Simulation summary

r²SCAN+rVV10 gives the band of the bend of OH bonded to Si (mixed with the Si-O stretch of OH bonded to Si; the higher in wavenumber of 2 such; one mode per cell) at the reacting site after the step O-SiMe3* + ZrCl4 → O-ZrCl3* + SiMe3Cl (earlier: SiMe3(NMe2) binds at O-H and loses NMe2 as HNMe2) on Q³ α-cristobalite SiO2(101) surface (4.9 SiOH nm⁻²) (cell area 1.6 nm²) (remark: the product may have lower forms) a share of the assigned vibration in the band of 50 %.

r²SCAN+rVV10 predicts that Zn/m-HfO2(-111) (single adatom, clean surface) (remark: this method missed its lab check on barriers; a lower route may have been missed) has a hopping barrier along the easiest diffusion direction of 0.317 eV and a hopping diffusion barrier along the second easiest direction of 0.330 eV.